Compound & Symmetry & Case & Theory & Remark & Substitutional energy [eV] \\
\hline
HfSe$_{3}$ (hafnium triselenide) & P2$_{1}$/m & Mg at the Hf position (Mg$_\text{Hf}$), substituted fraction x = 1/8 & MS0 & doubtful: it includes the strain energy of another functional's geometry & 3.3 \\
HfSbS4 & - & P substituting for S (next to 2 Hf and 1 Sb) in a sheet, 1 in 24 & r²SCAN & - & 2.2 \\
Ga3AlAs4 & P3m1 & N substituting for As (site 6 of 8), 1 in 24 & PET-OMAD-S+D3(BJ) (machine-learned potential) & - & 0.1 \\
y-yttrium pyrosilicate & - & Lu at the Y position (Lu$_\text{Y}$), substituted fraction x = 1/8 & MACE-MPA-0+D3(BJ) (machine-learned potential) & - & -0.2 \\
zinc metagermanate ilmenite & - & Nb at the Zn position (Nb$_\text{Zn}$), substituted fraction x = 1/8 & MACE-MPA-0 (machine-learned potential) & - & -0.2 \\
Ni$_{2}$FeS$_{4}$ & I4$_{1}$/amd & Ge at the Ni position (Ge$_\text{Ni}$), substituted fraction x = 1/8 & r²SCAN & doubtful: it includes the strain energy of another functional's geometry & 1.0 \\
CoMn$_{2}$Ge & F$\bar{4}$3m & Rh at the Ge position (Rh$_\text{Ge}$), substituted fraction x = 1/8 & r2SCAN+rVV10 & - & -0.2 \\
NiGa5 & I4/mcm & Cu substituting for Ni, 1 in 4 & HSE06 & - & 1.1 \\